According to DFT-HSE06, AgBi₂PO₆ (P2/m) has a ρ of 7.726 g/cc, an average nearest-neighbour interatomic distance of 2.075 Å, a lattice parameter along the a axis of 3.929 Å, a lattice parameter b of 5.399 Å, a c of 6.647 Å and a conventional unit cell angle β of 95.66 deg.
According to HISS, ScGaO₃ (R3̄c) (remark: without LO-TO splitting) has a highest Γ-point phonon frequency of 752 1/cm.
According to DFT-PBEsol, BiSbO4 (Cmc21) has a formation energy of -1.38 eV atom⁻¹.
According to MS-PBEl, FeSi2 (Fm-3m) (+3.6% biaxial strain in the (001) plane) has an average DOS within approximately ±0.2 eV of the Fermi level of 0.845 states/eV per atom, an avg. Fermi velocity vF of 4.191 10⁵ m/s, a strain-induced change in total energy of 15.12 meV/atom and an average in-plane stress (tensile positive) of 5.897 GPa.
At the HSEsol level, CdMg4SSe4 (I-4m2) shows a theoretical energy band gap of 2.89 eV.
At the vdW-DF2 level, TiSn₃SSe₇ (P3m1) shows a volume per atom of 28.2 Å3/atom.
According to DFT-r2SCAN, La₂Si (Cmcm) has a ρ of 5.463 g/cc, an average nearest-neighbour interatomic distance of 3.108 Å, a lattice parameter along the a axis of 4.448 Å, a lattice parameter b of 12.46 Å, a c of 6.710 Å and an avg. 1NN shell distance (La site) of 3.484 Å.
At the DFT (LDA) level, Ti3PbB (Pm-3m) shows a theoretical energy band gap of 0.00 eV.
At the HISS level, CsCl-type CoGa shows a theoretical energy band gap of 0.00 eV.
At the DFT-r2SCAN level, Li₃Zn (I4/mmm) (remark: without LO-TO splitting) shows a highest Γ-point phonon frequency of 400 1/cm.
According to DFT-PBEsol, Sr2Ga2Al2TeS7 (Cm) has a formation energy of -1.25 eV atom⁻¹.
According to vdW-DF-cx, MnRuP₄ (P2/m) (lattice parameters set to MnRuAs₄ values) has an average DOS within approximately ±0.2 eV of the Fermi level of 0.333 states/eV per atom, a spin polarisation of the electronic states near the Fermi level of -92.93 % and a largest atomic spin magnetic moment of 1.179 μ_B.
At the DFT (LDA) level, Sb₃Al₂N₅ (I4̄m2) shows a volume per atom of 14.4 Å3/atom.
According to mBEEF, Ca2LaNbO6 (R3) has a theoretical minimum direct energy gap of 4.379 eV.
According to PET-OMat-S (machine-learned potential), BaRhIrAl2 (I-4m2) (remark: without LO-TO splitting) has a highest Γ-point phonon frequency of 346 1/cm.
According to DFT-PBEsol, LaW₂Al₄ (I4/mmm) has an average DOS within approximately ±0.2 eV of the Fermi level of 0.525 states/eV per atom, a polycrystalline shear modulus in the Voigt-Reuss-Hill approximation of 83.14 GPa, an E_VRH of 208.5 GPa, a c11 of 245.7 GPa, a c12 of 101.7 GPa and a c13 of 64.72 GPa.